PBEsol gives SmAuBi2 in #129 (remark: 4f moments left out) a net spin moment of 0.00 μ_B/atom.
r²SCAN+rVV10 gives GeSe in #166 a net spin moment of 0.00 μ_B/atom.
r2SCAN gives TaZn5 in Cmmm a net spin moment of 0.00 μ_B/atom.
r2SCAN predicts that RaBeSiS4 in #82 has a net spin moment of 0.00 μ_B/atom.
r2SCAN predicts that ErMg2S3 in P-3m1 (remark: 4f moments left out) has a net spin moment of 0.00 μ_B/atom.
PBEsol gives Zr6CuCd2 in P-62m a net spin moment of 0.00 μ_B/atom.
r2SCAN gives ScAlO3 in #62 a net spin moment of 0.00 μ_B/atom.
r2SCAN predicts that KAuO2 in Cmce has a net spin moment of 0.00 μ_B/atom.